Q: What does GFN1-xTB (tight binding) give for AlB₇As₈ in #187?
A: The calculated band-gap energy is 0.00 eV.

Task: estimate the r2SCAN result for ordered Hf₀.₂₅Ti₀.₇₅Si in #11.
Answer: unit-cell edge length a 5.059 angstrom, b lattice parameter 3.667 angstrom, unit-cell edge length c 13.23 angstrom, mass density 5.880 g/cm^3, avg. NN distance rNN 2.501 angstrom and conventional unit cell angle β 90.44 degrees